When SiCl<sub>4</sub> on Si-precovered (8.8 nm⁻²), Si-terminated C54-TiSi<sub>2</sub>(111) (1.36 nm² cell) is calculated with rev-vdW-DF2, the r<sub>max</sub>(Cl–Si), adsorbate-internal bonds is 2.04 angstrom.

When Si<sub>2</sub>Cl<sub>6</sub>/TaSi<sub>2</sub>(10-12) (Si-terminated) is calculated with rev-vdW-DF2, the r<sub>max</sub>(Cl–Si), adsorbate-internal bonds is 2.06 angstrom and the internal Si-Si bond length of the adsorbate is 2.37 angstrom.

We ran rev-vdW-DF2 on SiHCl3 adsorbed on Si-terminated tetragonal MoSi2(112) and found that its r<sub>max</sub>(Cl–Si), adsorbate-internal bonds is 2.05 angstrom and its Si–H bond length in the adsorbate is 1.48 angstrom.

When SiCl<sub>3</sub>I* on Si-terminated PtSi(011) (setting with b < a < c) is calculated with rev-vdW-DF2, the r<sub>max</sub>(Cl–Si), adsorbate-internal bonds is 2.05 angstrom and the Si–I bond length in the adsorbate is 2.44 angstrom.